First-principles data

| Compound | Space group | Theory | net magnetization [μ_B/atom] |
|---|---|---|---|
| MoRu | #221 | DFT (LDA) | 0.00 |